Calculated properties

PET-OMat-S (machine-learned potential) gives In$_{3}$GaTe$_{4}$ in P$\bar{1}$ a B$_{0}$ of 33 GPa.